We ran rev-vdW-DF2 on a 2D slab of Br6Ga2Ra (space group R3) (4-layer stack) (remark: doubtful) and found that its ionization energy is 6.9 eV.

When CaN2Ti(100) (space group Pmmn) (7.2 Å thick film) is calculated with DFT-r2SCAN, the ionization energy is 3.7 eV.

When a slab model of the (100) surface of BaBiCdF (slab thickness of about 9 Å, indexed in the ordered cell, Bi atoms nearest the surface replaced with As) is calculated with DFT-r2SCAN, the ionization energy is 2.7 eV.

When Al2CaTe4(100) (space group P4/nbm) (12.0 Å thick film) is calculated with DFT-HSE06, the ionization energy is 6.1 eV.

We ran DFT-HSE06 on chalcopyrite zinc tin nitride(110) (space group I-42d) (6.7 Å thick film) and found that its ionization energy is 6.1 eV.

We ran DFT-HSE06 on the (010) surface of RbCl2F (space group Cm) (4.6 Å film) and found that its ionization energy is 7.5 eV.

We ran DFT-PBEsol on CaF6Mn(100) (space group C2/m) (11.7 Å thick film) and found that its ionization energy is 8.0 eV.

When the (11-20) surface of Sc2CS (space group P63/mmc) (8.5 Å film) is calculated with rev-vdW-DF2, the ionization energy is 4.4 eV.